Computed values

crystal & symmetry & system & method & remark & result & experiment \\
\hline
cubic B$_4$PN$_3$ & P$\bar{4}$3m & - & MACE-MPA-0 (machine-learned potential) & - & G$_H$ 102.8 GPa; VRH Young's modulus 267.1 GPa; elastic constant C$_{11}$ 309.0 GPa; elastic constant C$_{12}$ 178.5 GPa; elastic constant C$_{44}$ 139.4 GPa; Poisson's ratio (Hill) 0.299 & - \\
orthorhombic GeSi$_3$ & Fmm2 & - & DFT (PBE) & - & G$_H$ 44.24 GPa; VRH Young's modulus 110.8 GPa & - \\
rhombohedral PbCaF$_4$ & R$\bar{3}$m & - & PET-MAD-S 1.6 (machine-learned potential) & - & G$_H$ 29.47 GPa; VRH Young's modulus 78.48 GPa; elastic constant C$_{11}$ 112.2 GPa; elastic constant C$_{12}$ 59.36 GPa; elastic constant C$_{13}$ 59.07 GPa; elastic constant C$_{33}$ 120.0 GPa & - \\
rhombohedral ZnMgGe$_2$O$_6$ & R3 & on the lattice of MgZnSn2O6 & SevenNet-l3i5 (machine-learned potential) & - & G$_H$ 37.36 GPa; VRH Young's modulus 89.66 GPa; elastic constant C$_{11}$ 178.4 GPa; elastic constant C$_{12}$ 81.18 GPa; elastic constant C$_{13}$ -4.34 GPa; elastic constant C$_{33}$ 56.57 GPa & - \\
cubic TiBaO$_3$ & - & at 4 GPa, started as Pm-3m & rigid-ion Morse (force field) & - & G$_H$ 95.12 GPa; VRH Young's modulus 242.9 GPa; elastic constant C$_{11}$ 255.5 GPa; elastic constant C$_{12}$ 144.4 GPa; elastic constant C$_{44}$ 136.4 GPa & TiBaO3 (cubic, Pm-3m) at ambient pressure: Young's modulus 120 GPa (ceramic, above Tc), C11 214 GPa, C12 140 GPa, C44 108 GPa (single crystal, paraelectric phase); TiBaO3 (tetragonal, P4mm) at ambient pressure: shear modulus 67 GPa (293 K, polycrystal average from single-crystal data) \\
In3Ga4Sb2As5 & R3m & - & PET-OMAD-S (machine-learned potential) & - & G$_H$ 26.05 GPa; VRH Young's modulus 66.91 GPa; elastic constant C$_{11}$ 87.80 GPa; elastic constant C$_{12}$ 32.09 GPa; elastic constant C$_{13}$ 30.32 GPa; elastic constant C$_{33}$ 105.4 GPa & - \\
In5P4As & R3m & - & GFN1-xTB (tight binding) & - & G$_H$ 22.65 GPa; VRH Young's modulus 60.82 GPa; Poisson's ratio (Hill) 0.343; empirically predicted hardness H$_V$ 3.420 GPa; longitudinal sound velocity v$_l$ (polycrystalline) 4.452 km/s; shear sound speed (polycrystalline) 2.177 km/s & - \\
cubic PtCo & Pm$\bar{3}$m & - & EAM (force field) & doubtful: the cell is unstable against strain in DFT & G$_H$ 40.96 GPa; VRH Young's modulus 116.1 GPa; elastic constant C$_{11}$ 245.7 GPa; elastic constant C$_{12}$ 226.7 GPa; elastic constant C$_{44}$ 95.87 GPa & PtCo (phase not stated): Young's modulus 196.13 GPa (tempered after quenching, partly ordered) \\
L12-ordered Au$_3$Cu & - & - & SevenNet-l3i5 (machine-learned potential) & - & G$_H$ 23.25 GPa; VRH Young's modulus 65.98 GPa; elastic constant C$_{11}$ 159.6 GPa; elastic constant C$_{12}$ 123.8 GPa; elastic constant C$_{44}$ 27.68 GPa; Poisson's ratio (Hill) 0.419 & - \\
3R-WS2 & R3m & - & GFN1-xTB (tight binding) & - & G$_H$ 38.56 GPa; VRH Young's modulus 95.86 GPa; total energy per atom referenced to the 2H (trigonal prismatic) polymorph -1.11 meV atom⁻¹; Poisson's ratio (Hill) 0.243 & WS2 (P63/mmc): Young's modulus 302.4 GPa (monolayer) \\
TaNbC2 & Fd-3m & - & SevenNet-0 (machine-learned potential) & - & G$_H$ 133.6 GPa; VRH Young's modulus 349.9 GPa; max. Γ phonon freq. (computed cell) 642.4 cm⁻¹; relative energy E$_{rel}$ (reference: R$\bar{3}$m ordering) 0.016 meV atom⁻¹; Poisson's ratio (Hill) 0.310; longitudinal sound velocity v$_l$ (polycrystalline) 6.666 km/s & - \\
tetragonal Ga$_4$AsPN$_2$ & P$\bar{4}$2m & - & PET-OMAD-S (machine-learned potential) & - & G$_H$ 66.76 GPa; VRH Young's modulus 166.7 GPa; elastic constant C$_{11}$ 177.7 GPa; elastic constant C$_{12}$ 87.05 GPa; elastic constant C$_{13}$ 72.40 GPa; elastic constant C$_{33}$ 175.1 GPa & - \\
rhombohedral Mo$_3$Ag & R$\bar{3}$m & - & EAM (force field) & - & G$_H$ 90.03 GPa; VRH Young's modulus 236.3 GPa; elastic constant C$_{11}$ 318.0 GPa; elastic constant C$_{12}$ 155.9 GPa; elastic constant C$_{44}$ 96.54 GPa; max. Γ phonon freq. (computed cell) 234.9 cm⁻¹ & - \\
monoclinic Cu$_2$AgCo & P2 & - & EAM (force field) & - & G$_H$ 30.73 GPa; VRH Young's modulus 85.24 GPa; Poisson's ratio (Hill) 0.387; longitudinal sound velocity v$_l$ (polycrystalline) 4.265 km/s; shear sound speed (polycrystalline) 1.831 km/s; Debye temperature from elastic wave velocities 259.9 K & - \\
SnHfSi2O8 & Pm & - & MACE-MPA-0 (machine-learned potential) & - & G$_H$ 122.2 GPa; VRH Young's modulus 309.8 GPa; Poisson's ratio (Hill) 0.268; longitudinal sound velocity v$_l$ (polycrystalline) 7.694 km/s; shear sound speed (polycrystalline) 4.330 km/s; Debye temperature from elastic wave velocities 660.8 K & - \\
Sc5AlN6 & C2/m & - & PET-OMAD-S+D3(BJ) (machine-learned potential) & - & G$_H$ 169.0 GPa; VRH Young's modulus 403.6 GPa; Poisson's ratio (Hill) 0.194; longitudinal sound velocity v$_l$ (polycrystalline) 9.995 km/s; shear sound speed (polycrystalline) 6.160 km/s; Debye temperature from elastic wave velocities 926.0 K & - \\